Simulation summary

Crystal; Symmetry; Case; Functional; Remark; Result
AgGaHg2SSe3; #8; -; evGW@r2SCAN; -; calculated smallest direct gap 0.484 eV
AsBiP2Sc4; #10; -; DFT (PBEsol); -; "density of states within about 0.4 eV of the Fermi level 0.240 states/eV per atom; shear modulus (Hill average) 48.92 GPa; Young's modulus (Hill average) 124.2 GPa; highest zone-centre vibration of the computed cell 331.8 cm⁻¹; Poisson's ratio (Hill average) 0.269; longitudinal speed of sound in a polycrystal 5.378 km/s"
GeMgO6Sc2; #164; (0001) biaxial strain, ε = -0.8%; SevenNet-l3i5 (machine-learned potential); without LO-TO splitting; highest zone-center phonon 774 cm⁻¹
cesium potassium bismuth fluoride CsKBiF6; #156; -; DFT-LDA; doubtful: the average over energy may be far from the value at the Fermi level itself, and can even change the other way; density of states within about 0.4 eV of the Fermi level 0.282 states/eV per atom
Cd3MgS2Se2; #166; -; HSE06 hybrid DFT; doubtful: it includes the strain energy of another functional's geometry; formation energy -0.84 eV per atom
Al4GeHfO10; Amm2; at 5 GPa; r2SCAN+D3(BJ)-ATM; -; volume 10.1 Å³ per atom
Au; #166; -; r2SCAN meta-GGA; -; "resistivity times mean free path, ρλ (in the basal plane) 8.306 10⁻¹⁶ Ω m²; resistivity times mean free path, ρλ (along c) 9.132 10⁻¹⁶ Ω m²"
magnesium zinc telluride MgZnTe2; #115; (100) biaxial strain, ε = +1.5%; DFT (PBEsol); -; calculated band gap 1.37 eV